First-principles data

Crystal & System & Method & Remark & Oxygen-17 quadrupolar coupling C_Q [MHz] \\
\hline
low-density a-InGaZnO$_4$ model with ρ = 5.53 g·cm⁻³ & O atom (bonded to 3 In; 2.90 Å from the defect) at an O vacancy (charge +2; the missing O was bonded to 3 In and 1 Ga; nearest metals Ga at 2.1 Å, In at 2.3 Å, In at 2.6 Å, In at 2.6 Å and Ga at 3.3 Å) & LAK on r2SCAN geometries & such values missed their lab check; a learned potential made the glass; includes a lasting rearrangement of the glass & 3.67 \\